SnMgSSe (space group Pmm2), on the lattice of PbMgSSe / revPBE (remark: doubtful) / hole conductivity effective mass (directional harmonic mean): 0.553 m_e